According to HSE06 on r2SCAN geometries, vacancy-assisted cobalt migration in cubic ZrC (space group Fm-3m) (replacing carbon, with a carbon-site vacancy as its partner) (remark: a hybrid on so coarse a k-mesh is unreliable in a metal) has a Co magnetic moment at the saddle point of 1.48 Bohr magnetons.